Calculated properties

RPBE on r2SCAN+rVV10 geometries predicts that one Sn atom on free-standing monolayer 1H-MoTe2 with O in place of one Te of the upper face (remark: the same calculation in r2SCAN+rVV10 missed its lab check) has a binding energy (at its deepest site, against the free atom, positive if bound) of 0.72 eV, an energy relative to the free atom (at the transition state for passing through) of 1.06 eV, an energy relative to an adatom on the pristine sheet (at its deepest site) of -0.02 eV and an energy relative to an adatom on the pristine sheet (at the transition state for passing through) of 1.75 eV.

PBEsol ΔSCF on r2SCAN+rVV10 geometries gives a Hf atom (bonded to 4 N, and to 2 O of the surface) of intact adsorbed Hf(NMe2)4 on half-monolayer (2×1) phase of O in triply coordinated sites on Mo(110) (adsorption density 0.89 nm⁻²) (remark: not checked against measurements; partly dissociated, with a bond stretched by over 18%; at best metastable, as a reacted form is lower; less sure for a transition metal in a compound) a core-level Hf 4f7/2 binding-energy shift (relative to Hf bonded to 4 N in gaseous Hf(NMe2)4, after adding the adsorbate-free surface's work function) of 0.81 eV.

ωB97M-V//ωB97X-D3(BJ) predicts that the gas-phase dissociation SnMe3(OiPr)⁻ → SnMe2(OiPr)⁻ + CH3 (remark: not checked against measurements; the ion is at best metastable) has a dissociation energy at 0 K of 0.64 eV.

r²SCAN gives an O atom (bonded to 2 In and 2 Zn at 1.96 to 2.51 Å) in a-InGaZnO (In:Ga:Zn = 2:1:3) (defect-free quenched configuration #2) (remark: such values missed their lab check; a learned potential made the glass; the sign means little, as η is near 1) a quadrupole coupling C_Q of ¹⁷O of 3.10 MHz and a field-gradient asymmetry η of 0.99.

LC-ωPBE-D3(BJ)/SMD//B3LYP-D4 with no outer waters predicts that the aqueous conversion of [Fe(NO3)2(H2O)4]⁺ (octahedral, sextet, ligand bound by 2 O) to [Fe(NO3)2(H2O)4]⁺ (dodecahedral, sextet, ligand bound by 4 O) (ligand, in any protonation state: nitrate) (remark: not checked against measurements) has a standard Gibbs energy change at 25 °C of 9.4 kJ/mol.

RPBE//rev-vdW-DF2 predicts that CO2 adsorbed on Si-terminated hexagonal MoSi2(10-11) (remark: the same calculation in rev-vdW-DF2 missed its lab check) has an adsorption energy (negative if bound) of 0.27 eV and a formation energy (against H2O(g), CH4(g) and H2(g)) of 2.29 eV.

ωB97X-D3(BJ) gives gaseous TaCl4(OiPr)⁻ (doublet, anion of: tetrachloro(isopropoxo)tantalum) a Hirshfeld charge on the Ta atom of 0.48 e, a least positive Hirshfeld charge on one Cl atom of -0.36 e, a most positive Hirshfeld charge on one Cl atom of -0.29 e, a Hirshfeld charge on the isopropoxo ligand of -0.20 e, a Hirshfeld spin population on the Ta atom of 0.78 and a lowest Hirshfeld spin population on one Cl atom of 0.05.

r2SCAN+rVV10 gives O-deficient, Er-doped monoclinic HfO2 (P21/c), 6.25% of cation sites holding Er and 1.56% of O sites empty for charge neutrality (cell and ions relaxed to zero stress, single Hf30Er2O63 SQS cell) (remark: not checked against measurements) a mean optical permittivity of 4.51.

harmonic transition-state theory on rev-vdW-DF2 gives the elementary step SiClN(CH3)2* → SiN(CH3)2* + Cl* on the Si-terminated (011) surface of MnP-type RhSi (axes b < a < c) (remark: this method missed its lab check on barriers; no saddle, as the path falls straight to the products) a log10 of the forward rate constant in s⁻¹ (200 °C) of 9.4, a log10 of the forward rate constant in s⁻¹ (300 °C) of 10.2, a log10 of the forward rate constant in s⁻¹ (400 °C) of 10.7 and a log10 of the backward rate constant in s⁻¹ (300 °C, per site at unit coverages) of 12.5.

HSE06 on r2SCAN geometries gives an O atom (bonded to 1 In and 3 Zn; 3.51 Å from the defect) (the lower in coupling of 2 such) at an O vacancy (charge +2; the missing O was bonded to 2 In and 2 Zn; nearest metals Zn at 1.8 Å, Zn at 2.4 Å, In at 2.6 Å, Zn at 2.6 Å and In at 2.7 Å) in amorphous indium-zinc oxide (1:3 In:Zn) (remark: such values missed their lab check; a learned potential made the glass) a quadrupole coupling C_Q of ¹⁷O of -2.54 MHz.

rev-vdW-DF2 predicts that a 3-atom Pd cluster on monolayer WSe2 (unreacted with the surface) (remark: the same calculation in r2SCAN+rVV10 missed its lab check) has an energy of the heaped or upright form less the flat-lying form of 0.82 eV.

HSE06 ΔSCF gives a C atom (bonded to 1 H at 1.09 Å and 3 Si at 1.86 Å; 0.8 Å into the 4H-SiC from the interface at the C face (000-1) of 4H-SiC) in a stack of SiO2 on the polar faces of 4H-SiC (remark: atoms' shifts narrowly missed their lab check; one small model of the interface) a core-level C 1s binding-energy shift (relative to the mean line inside the 4H-SiC) of 0.17 eV.